Simulation summary

- CdHg2S2Se (Imm2): r²SCAN+rVV10 net magnetic moment 0.00 μB/atom
- C40 Si2Ti (P6_222), (22-43) surface: DFT-r2SCAN surface energy 1.85 J/m2
- Fe8Ir (R-3): r²SCAN, for the best-conducting or the mean polarisation (remark: above a zero of ε1 at 2.79 eV that is too damped to count) energy of the lowest plasmon for the best-conducting or the mean polarisation 8.97 eV
- Cs2AgGaF6 (Fm-3m): HSE06+D3 net magnetic moment 0.00 μB/atom
- Sr2Hf7O16 (R-3): r²SCAN0 volume 12.4 Å³/atom
- LiLa(CN2)2 (P21/m): DFT-r2SCAN volume 12.8 Å³/atom
- OSrTeZn (Cmcm): TASK computed band gap 3.01 eV
- Ba2Se3Zn (Pnma), (1 1 1) surface: r²SCAN+rVV10 surface energy 0.64 J/m2
- CoB (Pnma): DFT-r2SCAN bulk modulus 327 GPa
- Nd6IrO12 (R-3): DFT-r2SCAN formation energy -3.07 eV/atom
- wurtzite ClLi: strained cells' levels (r²SCAN, without spin-orbit coupling) holes' deformation potential 2.0 eV
- Ag2S2SeSn (Cmc2_1): DFT-r2SCAN electron-phonon coupling λ with 0.1 holes per atom in r2SCAN 0.34, logarithmic mean energy of the phonons that couple with 0.1 holes per atom in r2SCAN 7.4 meV, superconducting temperature by anisotropic theory with 0.1 holes per atom in r2SCAN 0.1 K, superconducting temperature with 0.1 holes per atom in r2SCAN 0.1 K
- Se2TeY2 (Immm), temperature: 600, carriers: holes, doping: 19: DFT-r2SCAN longitudinal modulus, as AMSET was given it 74 GPa
- S3SbSc (Pnma), temperature: 900, bands: hse06, carriers: holes, doping: 19: r²SCAN's bands fitted to HSE06's (with spin-orbit coupling) band gap of the bands used, in HSE06 with spin-orbit coupling 2.16 eV
- AlSe (R3m): DFT-HSE06 net magnetic moment 0.00 μB/atom
- Hf4N5Sc (R-3m), (10-17) surface: DFT-r2SCAN surface energy 1.81 J/m2
- AlCOSc (R-3m): DFT-HSE06 net magnetic moment 0.00 μB/atom
- Bi12GeO20 (I23): DFT-r2SCAN bulk modulus 62 GPa; vs measured: bulk modulus 63.3 GPa
- chalcopyrite AgGaSe2 (I-42d): MPB, on r²SCAN with the gap of HSE06 least pitch of two waveguides at 1310 nm 1204 nm
- Cu5P2Sr (R-3m): DFT-r2SCAN density 5.77 g/cm³, energy above competing phases 207 meV/atom, cohesive energy 3.71 eV/atom, states at Fermi level 0.43 per eV per atom
- Na2Pd3Sn5 (Cmc2_1): DFT-r2SCAN formation energy -0.39 eV/atom
- Cu2GaHf (P6_3/mmc), (11-22) surface: DFT-r2SCAN work function 3.91 eV
- Y4N3 (R-3m): vdW-DF3-opt2 volume 17.1 Å³/atom
- Li2ZnNb4O12 (P1): DFT-r2SCAN formation energy -2.69 eV/atom